Relaxed structures from a DFT study of interstitial O near the interface of Al2O3 on GaN(0001)

They can include metastable forms and reference structures, such as a clean host or a free molecule. Learned potentials proposed many of the starting structures, and made any amorphous part.

A periodic cell (Al104Ga150H8N150O159, charge -2), relaxed in HSE06:
571
Lattice="11.037 11.47 0 -11.92 11.47 0 -0.3313 -0.3754 23.6772" pbc="T T T"
N -3.616 5.496 0.044
N 0.79 10.085 0.023
N -4.062 16.976 0.043
N 0.351 21.563 0.037
N 2.525 4.005 0.083
N -0.523 4.784 0.129
N -4.519 8.55 0.148
N 6.963 8.559 0.15
N -3.183 13.929 0.104
N 8.3 13.927 0.116
N 2.089 15.479 0.088
N -0.971 16.269 0.086
N 0.336 1.69 0.2
N 4.749 6.267 0.164
N 1.683 7.06 0.245
N -7.573 9.367 0.189
N 3.907 9.365 0.18
N -5.384 11.643 0.228
N 6.099 11.647 0.229
N -0.107 13.162 0.174
N 4.307 17.739 0.164
N -1.434 7.826 0.28
N -2.33 10.88 0.279
N 9.153 10.894 0.284
N 1.244 18.54 0.252
N -1.878 19.313 0.297
Ga -8.934 10.629 0.744
Ga 2.543 10.628 0.731
Ga -6.76 12.956 0.675
Ga 4.717 12.957 0.671
Ga -9.761 13.665 0.708
Ga 1.714 13.666 0.694
Ga -1.445 14.495 0.744
Ga -4.562 15.213 0.671
Ga 6.911 15.208 0.68
Ga -1.004 3.01 0.779
Ga 1.225 5.245 0.807
Ga -1.902 6.004 0.806
Ga -4.925 6.749 0.773
Ga 3.48 7.573 0.811
Ga 0.34 8.356 0.823
Ga -5.808 9.829 0.826
Ga 5.67 9.834 0.822
Ga -0.516 11.342 0.78
Ga -3.621 12.206 0.839
Ga -7.607 15.943 0.753
Ga 3.873 15.943 0.752
Ga 0.77 16.718 0.784
Ga -2.339 17.476 0.793
Ga -5.365 18.225 0.772
Ga 3.039 19.044 0.818
Ga -0.099 19.83 0.835
Ga -0.955 22.809 0.802
Ga -2.795 9.074 0.878
Ga 8.683 9.088 0.889
Ga 7.856 12.204 0.858
N 2.112 2.208 2.676
N -0.978 2.978 2.727
N 4.307 4.494 2.712
N 1.228 5.268 2.746
N -4.948 6.789 2.73
N 6.53 6.793 2.73
N 3.435 7.56 2.742
N -8.939 10.628 2.708
N 2.544 10.624 2.686
N -0.529 11.379 2.714
N 10.952 11.38 2.743
N -6.737 12.918 2.662
N 4.748 12.919 2.653
N 1.673 13.68 2.654
N -1.42 14.454 2.696
N -4.524 15.205 2.671
N 6.953 15.203 2.679
N 3.873 15.967 2.707
N 0.78 16.743 2.726
N -2.307 17.49 2.746
N -1.866 6.019 2.754
N 0.352 8.33 2.751
N -2.758 9.084 2.793
N 8.723 9.098 2.809
N -5.83 9.859 2.76
N 5.655 9.863 2.752
N -3.639 12.172 2.76
N 7.845 12.168 2.782
N 2.996 19.037 2.754
N -0.087 19.808 2.768
Ga -8.487 12.412 3.345
Ga 2.991 12.412 3.329
Ga -0.091 13.177 3.337
Ga -6.277 14.691 3.334
Ga 5.195 14.687 3.342
Ga 2.107 15.459 3.341
Ga 0.353 1.704 3.364
Ga 2.55 3.984 3.366
Ga -0.536 4.757 3.393
Ga -3.638 5.503 3.367
Ga 4.762 6.278 3.359
Ga 1.671 7.054 3.398
Ga -1.416 7.81 3.394
Ga -4.522 8.571 3.405
Ga 6.955 8.574 3.407
Ga -7.609 9.361 3.372
Ga 3.874 9.356 3.352
Ga 0.795 10.116 3.38
Ga -2.309 10.885 3.37
Ga 9.177 10.89 3.405
Ga -5.411 11.661 3.365
Ga 6.06 11.663 3.376
Ga -3.186 13.96 3.366
Ga 8.282 13.96 3.379
Ga -0.978 16.22 3.386
Ga -4.077 16.974 3.358
Ga 4.321 17.746 3.362
Ga 1.23 18.516 3.392
Ga -1.861 19.275 3.39
Ga 0.354 21.587 3.405
N 0.346 1.701 5.319
N 2.54 3.991 5.323
N -0.534 4.755 5.343
N -3.629 5.52 5.317
N 4.762 6.288 5.309
N 1.663 7.053 5.341
N -1.41 7.815 5.339
N -4.516 8.59 5.342
N 6.971 8.589 5.346
N 3.889 9.339 5.283
N -7.614 9.362 5.322
N 0.786 10.11 5.303
N -2.326 10.877 5.295
N 9.182 10.888 5.35
N -5.409 11.658 5.31
N 6.07 11.659 5.322
N -8.498 12.413 5.303
N 2.987 12.412 5.267
N -0.093 13.172 5.274
N -3.172 13.944 5.32
N 8.297 13.946 5.333
N -6.274 14.697 5.292
N 5.198 14.693 5.301
N 2.106 15.483 5.282
N -0.975 16.218 5.337
N -4.068 16.989 5.309
N 4.319 17.767 5.312
N 1.223 18.52 5.338
N -1.855 19.28 5.338
N 0.342 21.583 5.346
Ga 4.319 4.503 5.93
Ga 2.56 10.621 5.933
Ga -0.552 11.387 5.937
Ga 1.669 13.69 5.941
Ga 3.87 15.973 5.931
Ga -0.089 -0.077 5.993
Ga 2.104 2.209 5.977
Ga -0.972 2.972 5.983
Ga 1.226 5.276 5.995
Ga -1.864 6.037 5.972
Ga -4.949 6.801 5.953
Ga 6.533 6.796 5.951
Ga -8.047 7.57 5.953
Ga 3.434 7.572 5.953
Ga 0.351 8.351 6.009
Ga -2.733 9.099 5.97
Ga 8.747 9.093 5.973
Ga -5.842 9.875 5.958
Ga 5.632 9.872 5.961
Ga -8.933 10.635 5.975
Ga -3.631 12.155 5.956
Ga 7.837 12.156 5.97
Ga -6.733 12.923 5.95
Ga 4.722 12.915 5.983
Ga -1.393 14.421 6
Ga -4.504 15.207 5.953
Ga 6.956 15.212 5.962
Ga 0.785 16.732 5.987
Ga -2.304 17.49 5.967
Ga -0.095 19.794 5.987
N 2.619 10.557 7.815
N -0.637 11.352 7.817
N 1.683 13.774 7.838
N -0.074 -0.084 7.946
N 2.095 2.209 7.936
N -0.959 2.961 7.942
N -4.071 3.748 7.912
N 4.317 4.507 7.873
N -1.867 6.03 7.919
N -4.939 6.823 7.895
N 6.545 6.814 7.894
N -8.053 7.585 7.903
N 3.435 7.551 7.899
N -2.733 9.077 7.916
N -5.851 9.889 7.904
N 5.661 9.881 7.906
N -8.945 10.639 7.922
N 7.847 12.148 7.922
N -3.658 12.154 7.906
N -6.753 12.929 7.895
N 4.71 12.92 7.927
N -4.503 15.213 7.899
N 3.888 16.005 7.877
N -2.309 17.494 7.914
N -0.092 19.796 7.94
N -3.146 20.566 7.921
N 1.218 5.27 7.963
N 0.354 8.344 7.955
N -1.383 14.413 7.955
N 0.771 16.759 7.957
Ga -2.744 2.463 8.537
Ga 2.571 3.99 8.543
Ga -6.706 6.312 8.492
Ga 4.771 6.297 8.492
Ga -4.502 8.623 8.517
Ga 6.986 8.619 8.512
Ga -7.613 9.372 8.538
Ga 3.878 9.353 8.518
Ga -2.305 10.882 8.543
Ga -3.161 13.925 8.543
Ga -6.278 14.707 8.507
Ga 5.176 14.695 8.517
Ga 2.131 15.469 8.525
Ga 0.349 1.68 8.627
Ga -0.571 4.761 8.581
Ga -3.634 5.542 8.551
Ga 1.67 7.085 8.585
Ga -1.396 7.811 8.588
Ga -10.687 10.094 8.606
Ga 0.81 10.199 8.647
Ga 9.192 10.887 8.568
Ga -5.415 11.683 8.556
Ga 6.05 11.683 8.565
Ga -8.497 12.412 8.584
Ga 2.856 12.364 8.642
Ga -1.011 16.206 8.583
Ga -4.072 16.998 8.555
Ga 1.233 18.534 8.578
Ga -1.851 19.259 8.579
Ga -0.018 13.053 8.658
O 1.203 11.855 9.439
N -6.691 6.337 10.417
N 4.777 6.329 10.416
N 6.988 8.679 10.444
N -6.296 14.736 10.436
N -2.726 2.474 10.476
N 2.603 3.97 10.507
N -3.663 5.555 10.514
N -1.418 7.736 10.546
N -4.48 8.686 10.45
N -7.618 9.386 10.479
N 3.846 9.39 10.471
N -2.241 10.903 10.501
N 9.233 10.898 10.515
N -5.43 11.73 10.505
N 6.089 11.726 10.534
N -8.514 12.403 10.541
N -3.209 13.954 10.48
N 5.219 14.76 10.461
N 2.159 15.45 10.507
N -4.114 17.018 10.515
N -1.855 19.25 10.531
N 0.353 1.644 10.627
N -0.6 4.746 10.56
N 1.702 6.999 10.572
N -10.666 10.032 10.569
N -1.064 16.268 10.561
N 1.256 18.502 10.567
N 0.778 9.882 10.717
N 3.111 12.459 10.7
N -0.195 13.229 10.801
Ga -4.059 3.753 11.038
Ga 1.23 5.206 11.011
Ga 0.773 16.678 11.013
Ga -0.994 2.938 11.142
Ga 4.373 4.568 11.073
Ga -4.96 6.895 11.07
Ga 6.508 6.883 11.061
Ga -7.989 7.598 11.082
Ga 3.479 7.605 11.085
Ga -2.675 9.134 11.078
Ga 8.769 9.126 11.078
Ga -5.837 9.937 11.064
Ga 5.615 9.928 11.057
Ga -4.541 15.206 11.059
Ga 3.929 16.044 11.071
Ga 2.132 2.216 11.203
Ga -8.93 10.621 11.202
Ga 2.496 10.661 11.175
Ga -3.613 12.154 11.158
Ga 7.874 12.153 11.163
Ga -6.763 13 11.173
Ga 4.791 13.032 11.199
Ga 1.654 13.65 11.172
Ga -1.507 14.478 11.196
Ga -0.102 19.721 11.234
Ga -1.949 6.027 11.267
Ga 0.33 8.176 11.308
Ga -11.978 11.278 11.284
Ga -0.452 11.306 11.266
Ga -2.401 17.525 11.275
H -3.606 12.104 12.7
H 7.933 12.158 12.705
O -4.872 7.419 12.834
O 6.581 7.394 12.827
O 1.1 5.03 12.852
O -7.602 7.537 12.887
O 3.873 7.487 12.894
O -2.37 8.988 12.92
O 5.335 9.946 12.885
O -6.149 10.006 12.883
O -4.598 14.871 12.893
O 6.916 14.906 12.882
O -7.17 16.237 12.925
O 4.344 16.32 12.929
O 0.666 16.475 12.855
O -2.859 20.47 12.911
O 1.851 2.46 13.049
O -7.113 13.415 12.951
O 4.378 13.574 13.024
O -1.07 3.008 13.088
O -2.448 6.144 13.137
O -0.246 10.783 13.141
O -8.918 10.852 13.09
O 2.58 10.887 13.124
O 1.489 13.933 13.144
O -1.544 14.539 13.127
O -2.932 17.645 13.125
O -0.213 19.371 13.137
O -0.687 22.201 13.086
O 0.217 7.846 13.235
Al -3.308 7.706 13.661
Al -3.786 19.176 13.655
Al 0.524 3.584 13.794
Al 5.303 8.332 13.807
Al -6.172 8.395 13.803
Al -6.301 14.784 13.753
Al 5.27 14.949 13.774
Al 0.111 14.988 13.777
Al -2.729 2.916 13.897
Al 4.016 6.054 13.928
Al -7.314 10.896 13.948
Al -3.19 14.408 13.923
Al 3.558 17.586 13.931
Al 0.382 17.876 13.896
Al 0.833 6.366 13.968
Al -0.874 9.272 14.048
Al 4.171 10.776 13.96
Al -1.361 20.694 14.049
Al 2.936 13.679 14.123
Al -10.345 11.156 14.291
Al 1.138 11.223 14.321
Al -9.059 13.874 14.529
O 8.22 12.808 14.746
O -0.3 5.234 14.843
O 2.423 6.189 14.789
O -3.25 12.818 14.762
O -0.829 16.993 14.791
O 1.961 17.699 14.772
Al -2.156 5.748 14.913
O -4.5 8.638 14.858
O 6.958 8.611 14.865
Al -2.602 17.261 14.92
O -6.383 6.887 15.042
O -7.244 9.418 14.978
O 4.253 9.354 15.001
O -6.378 11.938 15.015
O 5.086 11.917 14.963
O -7.784 15.061 15.015
O 3.719 15.072 15.004
O 5.092 6.833 15.058
O -1.873 7.613 15.122
O -2.36 19.166 15.11
O 0.422 0.806 15.158
O -2.489 4.026 15.202
O -2.013 10.255 15.228
O 9.46 10.264 15.209
O -8.868 12.221 15.221
O -0.007 12.346 15.194
O 2.647 12.275 15.207
O -5.24 14.451 15.238
O 6.25 14.453 15.23
O -2.914 15.519 15.221
O 0.279 21.134 15.237
O 0.736 9.708 15.266
O 1.368 3.15 15.366
Al -1.758 11.987 15.371
Al 9.711 11.981 15.356
O 0.375 14.909 15.531
Al -4.884 12.643 15.595
Al 6.582 12.617 15.555
O -3.97 5.927 15.68
O -4.401 17.406 15.681
Al -3.498 9.647 15.945
Al 8.003 9.6 15.935
Al -4.976 7.332 16.118
Al 6.502 7.312 16.133
Al -3.998 4.215 16.325
Al -4.429 15.691 16.322
Al 2.402 6.469 16.538
O 7.266 11.064 16.521
Al -7.413 12.295 16.502
Al 4.051 12.306 16.493
Al -0.572 16.296 16.459
Al 1.909 17.88 16.544
Al 0.631 1.97 16.631
Al -0.191 5.042 16.639
O -4.21 11.099 16.557
Al -7.456 9.113 16.658
Al 4.055 9.127 16.69
Al 0.101 13.475 16.678
Al -7.561 15.421 16.743
Al 3.915 15.402 16.736
O -1.142 1.427 16.836
O 0.741 6.436 16.947
O -8.964 8.166 16.851
O 2.555 8.203 16.868
Al 0.975 9.145 16.902
O -1.62 12.826 16.903
Al 0.539 20.632 16.892
O -1.767 5.823 16.984
Al -1.872 7.606 17.021
O -2.182 17.257 16.983
Al -2.296 19.029 17.037
O -3.516 8.283 17.094
O 7.975 8.265 17.112
O 0.32 17.65 17.069
O -5.776 12.89 17.209
O 5.715 12.873 17.164
O -6.176 8.035 17.345
O -8.1 13.827 17.295
O 3.393 13.819 17.312
O 3.244 5.206 17.434
O 5.317 8.028 17.361
O -0.703 8.879 17.444
O -7.524 10.725 17.447
O 3.968 10.743 17.449
O -5.994 15.984 17.387
O 5.496 15.951 17.393
O 2.846 16.67 17.429
O -1.124 20.322 17.429
O -0.033 3.532 17.514
O -0.663 14.957 17.685
O -2.957 3.805 17.794
O -3.438 15.251 17.814
Al -1.898 2.446 18.025
Al 6.72 11.806 18.038
Al -4.757 11.838 18.08
O -10.422 12.862 18.12
O 1.049 12.876 18.132
Al -2.308 13.934 18.078
O -9.916 9.873 18.478
O 1.555 9.869 18.487
Al -2.416 5.351 18.714
O 8.06 12.633 18.732
Al -2.837 16.795 18.692
O -3.43 12.655 18.791
O -1.781 7.219 19.021
Al -8.609 13.794 18.983
Al 2.832 13.793 18.977
O -2.198 18.691 19.015
Al -6.419 7.67 19.063
Al 5.071 7.672 19.08
Al -1.217 9.281 19.129
Al -1.649 20.744 19.109
O -5.58 10.786 19.236
O 5.907 10.788 19.228
Al -10.398 11.455 19.213
Al 1.069 11.458 19.219
Al -6.016 16.107 19.208
Al 5.443 16.103 19.213
Al -7.398 10.647 19.341
O -0.642 10.994 19.331
O -1.079 22.474 19.295
Al 0.308 3.456 19.391
O 2.13 3.67 19.356
Al 2.935 5.31 19.383
O -6.831 6.009 19.443
O 4.651 6.009 19.442
O -7.741 8.81 19.416
O 3.745 8.814 19.413
O -2.807 10.101 19.365
O 8.684 10.107 19.361
Al 4.084 10.657 19.351
O 1.664 15.147 19.351
Al 2.48 16.779 19.372
O -0.917 2.18 19.511
O -0.767 4.951 19.454
O 1.685 6.639 19.476
Al -0.168 14.914 19.461
O 1.249 18.118 19.51
Al 1.942 8.446 19.648
O -8.527 12.075 19.598
O 2.944 12.074 19.603
O -1.369 13.614 19.618
O -1.273 16.4 19.63
O -3.944 5.195 19.715
Al -2.076 11.944 19.702
Al 9.413 11.952 19.674
O 4.35 14.747 19.69
O -7.117 14.752 19.682
O -4.381 16.687 19.712
Al 1.498 19.919 19.656
Al -0.187 6.657 19.813
Al -0.623 18.127 19.819
O -4.995 8.089 19.936
O 6.493 8.1 19.949
Al -4.381 9.68 19.864
Al 7.11 9.688 19.867
O 0.119 8.491 20.082
O -0.32 19.984 20.082
O -10.349 11.202 21.135
O 1.136 11.191 21.14
O 0.536 3.618 21.317
O 3.048 5.125 21.309
O -7.507 10.622 21.317
O 3.978 10.621 21.314
O 6.291 13.574 21.35
O 0.107 15.08 21.349
O 2.611 16.589 21.307
O -2.636 12.07 21.43
O 8.868 12.097 21.407
O -5.201 13.554 21.352
O -9.44 8.671 21.474
O 2.042 8.658 21.464
O -6.112 16.242 21.537
O 5.366 16.245 21.539
O -2.513 3.854 21.591
O -0.697 6.309 21.555
O -4.254 9.743 21.634
O 7.238 9.762 21.636
O 2.96 13.749 21.557
O -8.519 13.752 21.551
Al -6.682 14.415 21.567
Al 4.792 14.416 21.562
O -2.98 15.326 21.598
O -1.099 17.84 21.589
Al -3.878 5.124 21.66
O -3.465 6.914 21.726
O -6.659 7.645 21.745
O 4.829 7.643 21.742
O -1.461 9.249 21.731
Al -8.758 11.925 21.675
Al 2.721 11.924 21.673
Al -4.316 16.605 21.652
O -3.892 18.397 21.732
O -1.893 20.744 21.744
Al 0.474 9.591 21.758
Al -1.323 16.019 21.848
Al 0.03 21.067 21.762
Al 2.235 3.638 21.873
Al -0.869 4.516 21.924
Al -4.856 8.059 21.889
Al 6.635 8.07 21.893
Al -3.582 13.599 21.894
Al 7.902 13.604 21.907
Al 1.8 15.109 21.883
Al 4.481 5.894 21.979
Al -7.817 9.01 22.014
Al 3.665 9.007 22.006
Al 4.034 17.365 21.977
Al -1.854 7.515 22.134
Al -2.731 10.455 22.142
Al 8.76 10.479 22.144
Al -2.285 19.009 22.149
H -0.456 12.773 22.833
H -0.017 1.295 22.859
H 1.347 6.705 22.905
H -5.684 11.237 22.887
H 5.809 11.243 22.888
H 0.899 18.197 22.912
N 2.652 11.981 23.644
N -8.829 11.983 23.652
N -6.663 14.339 23.654
N 4.818 14.338 23.65
